Hg4Zr9N6 (space group R-3m) was studied in DFT-r2SCAN, where its V/N equals 16 Å³ per atom.
Ag₁₅InSn₇TcSe₈S₁₆ (space group #1) was studied in DFT-r2SCAN, where its largest site-resolved magnetic moment equals 3.17 Bohr magnetons, its magnetization equals 0.00 T and its energy by which FM order is favored over the best competing order equals -3 meV per magnetic atom.
CsBaSr₂Mg₇Al₉N₁₆ (space group #1) was studied in DFT-r2SCAN, where its formation energy equals -1.2 eV per atom.
The (101̄7) facet of WB₄ (space group #166) was studied in r2SCAN+rVV10, where its surface energy equals 3.0 J/m^2.
Within DFT-r2SCAN, the (013) facet of Ba₂ZnS₃ (space group #62) is found to have a r2SCAN E_ads(H₂, molecular) of -0.09 eV.
MgVRuIr (space group #216) was studied in RPA on RPBE's orbitals, for r2SCAN's lowest face, where its surface energy in the random phase approximation equals 2.64 J/m^2.
NaTaN₂ (space group #227) was studied in DFT-r2SCAN, where its shear modulus equals 142 GPa and its Young modulus equals 338 GPa.
Rb₂HgH₄ (space group #70) was studied in r2SCANh, where its formation energy equals -0.1 eV per atom.
alpha-GeSe was studied in vdW-DF-cx, where its magnetic moment equals 0.0 μB/atom.
YRu₆As₄ (space group #187) was studied in DFT-r2SCAN, where its formation energy equals -0.5 eV per atom.
Within r2SCAN+rVV10, AgBiI₄ (space group #91) is found to have a V/N of 38 Å³ per atom.
Within DFT-r2SCAN, Ni21B20 (space group C2/m) is found to have a magnetic moment of 0.0 μB/atom.